Simulation summary

CSi7 (I-42m) by DFT (r2SCAN) -> calculated smallest direct gap 0.589 eV
BeNiO2 (P3m1, #156) by DFT-PBEsol -> magnetic moment 0.50 μB/atom
InGaAl2Se6 (P-3m1) by DFT-PBEsol (remark: without LO-TO splitting) -> highest zone-center phonon 383 cm-1
cubic tungstic oxide, (110)-plane biaxial strain: -0.8% by HSEsol -> calculated band gap 1.63 eV [experiment: unstrained WO3 (P21/c): band gap 2.7 eV (indirect)]
SnSSe, two-dimensional structure by DFT-PBE -> mean in-plane Young's modulus of the sheet 59.60 N/m
TaMoN2 (P4/mmm) by PET-OMat-S (machine-learned potential) -> volume 10.5 Å³/atom
Pt2Ni2SiGe3 (Pm, #6), (001)-plane biaxial strain: +2% by DFT-PBEsol -> density of states within about 0.2 eV of the Fermi level 0.318 states/eV per atom, energy relative to the unstrained cell 7.622 meV/atom, mean in-plane stress, positive in tension 4.265 GPa
Sn2Pt2S7Se (P3m1, #156), (0001)-plane biaxial strain: -1.5% by PET-OMAD-S+D3(BJ) (machine-learned potential) (remark: doubtful: it relaxed to a cell whose proportions differ from the given one's by over 8%) -> energy relative to the unstrained cell 3.990 meV/atom, mean in-plane stress, positive in tension -2.307 GPa